First-principles data

compound & space group & case & method & remark & result \\
\hline
5-layer stack of BN in Ab Bc Ca Ac Ba stacking & - & registry given bottom first, anions in caps & HSE06-D3(BJ) on r²SCAN+rVV10 geometries & not checked against measurements & electrostatic potential difference (vacuum above minus vacuum below) 117.6 mV; 2D polarization P$_z$ (+z upward, normal to the layers) 1.041 pC/m \\
solid Ru(C7H4BrO2)(acac)2 (C7H4BrO2 has SMILES O=c1ccc(Br)ccc1[O-]) & - & crystalline molecular solid of P21 symmetry, 2 formula units per primitive unit cell & r²SCAN+rVV10//rev-vdW-DF2 & the same calculation in rev-vdW-DF2 missed its lab check on differences between like compounds & energy of sublimation in the static-lattice approximation 173.2 kJ/mol; ΔH$_{sub}$(298 K) estimated as ΔE$_{static}$ − 2RT 168.2 kJ/mol \\
wurtzite gallium nitride & No. 186 & H$_{\mathrm{i}}$–Al$_{\mathrm{Ga}}$ pair, charge +1, atom: Al with 4 N at 1.87 to 1.90 Å, part of the defect & r²SCAN ΔSCF & such values missed their lab check, which had only other elements & Al 2p core-level binding energy shift relative to substitutional Al on the Ga site in charge state 0 0.39 eV; initial-state term of ΔE$_B$(Al 2p) (reference: Al on the Ga site, defect charge 0) 0.36 eV; final-state contribution to the Al 2p core-level shift relative to Al on the Ga site in charge state 0 0.03 eV \\
zinc-blende InAs & F-43m & Ba on In's site, with the pure elements as reservoirs & HSE06 & not converged with the cell's size; not checked against measurements & energy of defect formation with the Fermi level at the gap centre 0.82 eV; equilibrium charge state for a mid-gap Fermi level 1 e; E$_f$(q = +1, E$_F$ = E$_{VBM}$) 0.60 eV \\
clean W(110) & - & dimethylbis(methylcyclopentadienyl)hafnium adsorbed on a full inhibitor layer of aniline (bound by aniline → C6H6N* + ½ H2; 2.0 per nm²), less one molecule per cell,, cell footprint 1.48 nm² & optB88-vdW//r²SCAN+rVV10 & not checked against measurements & energy change on adsorption of the intact molecule (negative if bound) -0.70 eV \\
clean Cu(111) & - & reaction Hf(MeCp)2Me(OMe) → Hf(MeCp)2(OMe)* + Me* (Hf(MeCp)2Me(OMe) = methoxo(methyl)bis(methylcyclopentadienyl)hafnium) at a full inhibitor layer of butanethiol (bound by BuSH → C4H9S* + ½ H2; 6.1 per nm²), less one molecule per cell,, in-plane cell area 1.48 nm², pressure of the gas 10 Pa & transition-state theory on optB88-vdW//r²SCAN+rVV10 & not checked against measurements; a lower path may exist; a product has no bond to the surface, and might desorb; a surface atom is drawn up, over an unknown barrier; an unconfirmed saddle; the product can fall back, so it assumes a further step that takes 1 s; with estimated vibrations & lg(r$_{net}$ / s⁻¹) per site, competing pathways excluded, T = 150 °C -26.1; lg(r$_{net}$ / s⁻¹) per site, competing pathways excluded, T = 250 °C -23.4; lg(r$_{net}$ / s⁻¹) per site, competing pathways excluded, T = 350 °C -22.1 \\
amorphous phase of In-Ga-Zn-O with 2:1:2 cation stoichiometry & - & In atom (bonded to 5 O; 3.38 Å from the defect) at interstitial H (charge +1; as a hydroxyl; nearest metals Zn at 2.4 Å, In at 2.5 Å, Ga at 2.5 Å, Ga at 2.5 Å and Zn at 2.6 Å) & r2SCAN & not checked against measurements; a learned potential made the glass; without the cell's charged background, about 0.2 eV higher per unit of positive charge; with the core hole its sign may differ & In 1s BE shift (initial state only) vs. mean In BE of the defect-free film 0.14 eV; initial-state chemical shift of the In 1s XPS binding energy from the same atom's defect-free value 0.05 eV \\
the reaction Al(N(CH3)2)2Br* → Al(N(CH3)2)Br* + N(CH3)2* on Al/Sc-terminated Al3Sc(111) & - & - & rev-vdW-DF2 & - & aluminum-nitrogen distance in the activated complex (bond being broken) 2.83 Å; magnitude of the TS imaginary frequency with the slab atoms held fixed 77 cm-1; net Bader charge of the adsorbate at the transition state -1.34 e; ΔE$_{ZPE}$‡ for the forward reaction -0.07 eV \\
AlIr & No. 221 & isolated 1.05 nm thick (100) slab, 7 atomic layers, symmetric Al termination & r2SCAN & magnetic here, unlike the bulk, perhaps spuriously & highest atom-resolved magnetic moment 0.19 μB; lowest signed atom-resolved magnetic moment (positive along the largest moment) 0.00 μB; signed sum of atomic magnetic moments in the 7-atom cell 0.71 μB \\
the gas-phase ion-pair formation e⁻ + RuO2(OH) → RuO(OH)⁺ + O⁻ + e⁻ & - & - & CCSD(T)//ωB97X-D3(BJ) & not checked against measurements; some of this molecule's thresholds have a large triples correction & 0 K thermochemical threshold energy 11.83 eV \\
(101) face of alpha-cristobalite SiO$_2$ carrying 4.9 hydroxyls per square nanometre as single silanols & - & Mo atom (in C8H20MoN3; bonded to 3 N, and to O of the surface) of the adsorbed product of the step O-Mo(NtBu)2(NMe2)* + NH3 → O-Mo(NtBu)2(NH2)* + HNMe2 (earlier: Mo(NtBu)2(NMe2)2 binds at O-H and loses NMe2 as HNMe2), 0.61 nm⁻² coverage & r²SCAN on r²SCAN+rVV10 geometries & the product may have lower forms & atoms-in-molecules (AIM) charge on Mo in the ground state 2.31 e; Mo Bader charge (core-hole state, incl. hole charge) 2.00 e; core-hole-induced increase in the adsorbate's Bader electron count (overestimates CT) 0.24 \\
Si(100)-(2×1), with one NH2 and one H on each dimer, and every NH2 on the same side of the row & - & band of the antisymmetric C-H stretch of CH3 bonded to Si (6 modes per cell) at the reacting site after the step N-H* + SiMe3(NMe2) → N-SiMe3* + HNMe2, 1.2 nm² cell & r²SCAN+rVV10 & the product may have lower forms & harmonic vibrational frequency (intensity-weighted average) 3093 cm-1; anharmonicity-corrected wavenumber (Morse model) 2966 cm-1; harmonic wavenumber after deuteration (H → D) 2287 cm-1 \\
sapphire (alumina) & - & V$_{\mathrm{Al}}$ defect, minimum-energy configuration at every charge state & DD-r²SCAN & the supercell may bias an open shell's anisotropy; not checked against measurements & strain derivative of the defect formation energy, dE_f/dε, for biaxial tension in the (001) plane, q = -2, E$_F$ at the VBM -241 meV/%; minimum ∂E$_{form}$/∂ε over orientations, uniaxial tension along [100] with lateral relaxation, charge state -2, Fermi level at E$_v$ -97 meV/%; upper limit over orientations of the formation energy vs. tensile strain slope, uniaxial stress along [100], charge -2, Fermi energy at the valence band edge -73 meV/% \\
subsurface Cl_i beneath Al/Rh-terminated RhAl(110) & - & 1.3 chlorine atoms per nm², in the most stable of the sites lying 2.15 to 4.3 Å under the surface & BEEF-vdW on rescaled rev-vdW-DF2 geometries & the same calculation in rev-vdW-DF2 missed its lab check on pure metals & ΔE$_{abs}$ = E(host + Cl) + ½ E(H$_2$, gas) − E(host) − E(HCl, gas) 7.13 eV; E$_{rel}$ with respect to Cl_ads 8.20 eV \\
polar orthorhombic (Pca21) ZrO2 with Tm on 18.8% of the cation sites and compensating vacancies on 4.69% of the O sites & - & stress-free, one quasi-random Zr26Tm6O61 cell, single domain, axis 1 the long one and 3 along the polarization as counted from fluorite & PBEsol & not checked against measurements; the polar phase is strongly distorted & C11 303 GPa; C22 377 GPa; C33 353 GPa; C23 128 GPa; C13 86 GPa; C12 128 GPa \\
the gas-phase reaction SiH3(SH) → SiH3 + SH & - & - & a collision-limit estimate on ωB97M-V//PBE0-D3(BJ) & not checked against measurements & upper limit of log10 k∞ (k∞ in s⁻¹) at 200 °C -23.7; upper limit of log10 k∞ (k∞ in s⁻¹) at 300 °C -16.6; upper limit of log10 k∞ (k∞ in s⁻¹) at 400 °C -11.6 \\